Simulation summary

Ru(101̄5) substrate under thermal ALD of Ru (Ru(cymene)(chd) dose, then O₂, then H₂), doses: 10 Pa for 2 s then 100 Pa for 10 s then 100 Pa for 10 s, with 5 s purges, chd: 1,3-cyclohexadiene, cymene: p-cymene by a mean-field microkinetic model on RPBE//rev-vdW-DF2 (worse than guessing on published processes) (remark: this model missed its lab check; every site acts as a step edge in the model; the precursor already loosens a ligand as it lands; the model has no sink for the precursor's carbon, so any that stays limits growth; self-limited growth; not yet steady) → net Ru GPC at 100 °C 6.8 atoms/nm²